r²SCAN gives tetragonal Ni2B (#140) (spin-orbit: if heavy) a resistivity at 300 K of a square wire 8 nm wide in r2SCAN, with any correction for spin-orbit coupling of 12.0 μΩ cm. r²SCAN predicts that orthorhombic MoCr2C (#63) has a resistivity at 300 K of a square wire 8 nm wide in r2SCAN, with any correction for spin-orbit coupling of 38.3 μΩ cm, a Drude lifetime of the electrons at 300 K in r2SCAN, with any correction for spin-orbit coupling of 7.1 fs, a phonon-limited resistivity at 77 K by Ziman's formula in r2SCAN, with any correction for spin-orbit coupling of 4.24 μΩ cm, a plasma energy in r2SCAN, with any correction for spin-orbit coupling of 3.81 eV, a rise of the phonon-limited resistivity with temperature at 300 K of 0.411 % per K and a ratio of the highest to the lowest resistivity by direction in r2SCAN, with any correction for spin-orbit coupling of 3.25. r²SCAN gives rhombohedral Sr6Ca2YO9 (#148) a resistivity at 300 K of a square wire 8 nm wide in r2SCAN, with any correction for spin-orbit coupling of 79.8 μΩ cm, a Drude lifetime of the electrons at 300 K in r2SCAN, with any correction for spin-orbit coupling of 20.4 fs, a phonon-limited resistivity at 77 K by Ziman's formula in r2SCAN, with any correction for spin-orbit coupling of 2.21 μΩ cm, a plasma energy in r2SCAN, with any correction for spin-orbit coupling of 2.71 eV, a rise of the phonon-limited resistivity with temperature at 300 K of 0.431 % per K and a ratio of the highest to the lowest resistivity by direction in r2SCAN, with any correction for spin-orbit coupling of 1.01. r²SCAN predicts that CrB-type ScSi (#63) (spin-orbit: if heavy) has a resistivity at 300 K of a square wire 8 nm wide in r2SCAN, with any correction for spin-orbit coupling of 13.5 μΩ cm. r²SCAN gives hexagonal V2BS (#194) (spin-orbit: if heavy) a resistivity at 300 K of a square wire 8 nm wide in r2SCAN, with any correction for spin-orbit coupling of 27.2 μΩ cm. r²SCAN predicts that Zr4BeB7 (P-6m2) (spin-orbit: if heavy) has a resistivity at 300 K of a square wire 8 nm wide in r2SCAN, with any correction for spin-orbit coupling of 24.1 μΩ cm. r²SCAN predicts that C54 TiGe2 (Fddd) (spin-orbit: if heavy) has a resistivity at 300 K of a square wire 8 nm wide in r2SCAN, with any correction for spin-orbit coupling of 28.2 μΩ cm. r²SCAN predicts that trigonal Co3CuAl4Si2 (#164) (spin-orbit: if heavy) has a resistivity at 300 K of a square wire 8 nm wide in r2SCAN, with any correction for spin-orbit coupling of 30.0 μΩ cm. r²SCAN gives hexagonal Y3InN2 (#194) a resistivity at 300 K of a square wire 8 nm wide in r2SCAN, with any correction for spin-orbit coupling of 35.9 μΩ cm, a Drude lifetime of the electrons at 300 K in r2SCAN, with any correction for spin-orbit coupling of 9.2 fs, a phonon-limited resistivity at 77 K by Ziman's formula in r2SCAN, with any correction for spin-orbit coupling of 6.90 μΩ cm, a plasma energy in r2SCAN, with any correction for spin-orbit coupling of 3.89 eV, a rise of the phonon-limited resistivity with temperature at 300 K of 0.360 % per K and a ratio of the highest to the lowest resistivity by direction in r2SCAN, with any correction for spin-orbit coupling of 16.02. r²SCAN gives hexagonal Zr5Si3B (#193) (spin-orbit: if heavy) a resistivity at 300 K of a square wire 8 nm wide in r2SCAN, with any correction for spin-orbit coupling of 68.2 μΩ cm. r²SCAN predicts that rhombohedral Na5Ca2LaN2 (#166) (spin-orbit: if heavy) has a resistivity at 300 K of a square wire 8 nm wide in r2SCAN, with any correction for spin-orbit coupling of 15.5 μΩ cm. r²SCAN predicts that orthorhombic NiGe (Pnma) (spin-orbit: if heavy) has a resistivity at 300 K of a square wire 8 nm wide in r2SCAN, with any correction for spin-orbit coupling of 20.1 μΩ cm. r²SCAN predicts that tetragonal SrCoSiH (#129) (spin-orbit: if heavy) has a resistivity at 300 K of a square wire 8 nm wide in r2SCAN, with any correction for spin-orbit coupling of 46.6 μΩ cm. r²SCAN predicts that Sc2RuSi (Fm-3m) (spin-orbit: if heavy) has a resistivity at 300 K of a square wire 8 nm wide in r2SCAN, with any correction for spin-orbit coupling of 43.7 μΩ cm. r²SCAN gives monoclinic MgTi2N3 (#12) (spin-orbit: if heavy) a resistivity at 300 K of a square wire 8 nm wide in r2SCAN, with any correction for spin-orbit coupling of 46.7 μΩ cm. r²SCAN predicts that tetragonal NbMo3N (#129) (spin-orbit: if heavy) has a resistivity at 300 K of a square wire 8 nm wide in r2SCAN, with any correction for spin-orbit coupling of 27.3 μΩ cm. r²SCAN predicts that trigonal LiRh2Ga3 (#164) (spin-orbit: if heavy) has a resistivity at 300 K of a square wire 8 nm wide in r2SCAN, with any correction for spin-orbit coupling of 26.7 μΩ cm. r²SCAN predicts that CoNi2Ga2Ge (Cmmm) has a resistivity at 300 K of a square wire 8 nm wide in r2SCAN, with any correction for spin-orbit coupling of 6.7 μΩ cm, a Drude lifetime of the electrons at 300 K in r2SCAN, with any correction for spin-orbit coupling of 24.0 fs, a phonon-limited resistivity at 77 K by Ziman's formula in r2SCAN, with any correction for spin-orbit coupling of 1.27 μΩ cm, a plasma energy in r2SCAN, with any correction for spin-orbit coupling of 4.78 eV, a rise of the phonon-limited resistivity with temperature at 300 K in r2SCAN, with any correction for spin-orbit coupling of 0.368 % per K and a ratio of the highest to the lowest resistivity by direction of 11.28. r²SCAN predicts that cubic CuBe (#221) (spin-orbit: if heavy) has a resistivity at 300 K of a square wire 8 nm wide in r2SCAN, with any correction for spin-orbit coupling of 9.8 μΩ cm. r²SCAN predicts that ScCu2Al (Fm-3m) (spin-orbit: if heavy) has a resistivity at 300 K of a square wire 8 nm wide in r2SCAN, with any correction for spin-orbit coupling of 22.2 μΩ cm. r²SCAN gives tetragonal Li2NiSi (#131) (spin-orbit: if heavy) a resistivity at 300 K of a square wire 8 nm wide in r2SCAN, with any correction for spin-orbit coupling of 28.1 μΩ cm. r²SCAN predicts that rhombohedral CoGa4 (#166) has a resistivity at 300 K of a square wire 8 nm wide in r2SCAN, with any correction for spin-orbit coupling of 17.2 μΩ cm, a Drude lifetime of the electrons at 300 K in r2SCAN, with any correction for spin-orbit coupling of 12.0 fs, a phonon-limited resistivity at 77 K by Ziman's formula in r2SCAN, with any correction for spin-orbit coupling of 1.85 μΩ cm, a plasma energy in r2SCAN, with any correction for spin-orbit coupling of 6.07 eV, a rise of the phonon-limited resistivity with temperature at 300 K in r2SCAN, with any correction for spin-orbit coupling of 0.359 % per K and a ratio of the highest to the lowest resistivity by direction of 4.37. r²SCAN gives Mo2RuAl4B2 (Pmmm) a resistivity at 300 K of a square wire 8 nm wide in r2SCAN, with any correction for spin-orbit coupling of 17.2 μΩ cm, a Drude lifetime of the electrons at 300 K in r2SCAN, with any correction for spin-orbit coupling of 21.0 fs, a phonon-limited resistivity at 77 K by Ziman's formula in r2SCAN, with any correction for spin-orbit coupling of 1.49 μΩ cm, a plasma energy in r2SCAN, with any correction for spin-orbit coupling of 3.79 eV, a rise of the phonon-limited resistivity with temperature at 300 K in r2SCAN, with any correction for spin-orbit coupling of 0.422 % per K and a ratio of the highest to the lowest resistivity by direction of 350.35. r²SCAN gives tetragonal Nb2Mo (#139) (spin-orbit: if heavy) a resistivity at 300 K of a square wire 8 nm wide in r2SCAN, with any correction for spin-orbit coupling of 16.8 μΩ cm.